Simulation summary

Within r²SCAN, oxygen substituting for nitrogen (O<sub>N</sub>) (3-fold site) in Sr<sub>6</sub>GaN<sub>5</sub> (P6<sub>3</sub>/mcm) (site fraction 1/10) is found to have a ΔE<sub>sub</sub> of -2.95 eV. Sr substituting for Y (site 3 of 3) in Y3Sc2InN6 (P3m1) (1 in 9) was studied in optB88-vdW (remark: doubtful: it includes the strain energy of another functional's geometry), where its ΔE<sub>sub</sub> equals 3.37 eV.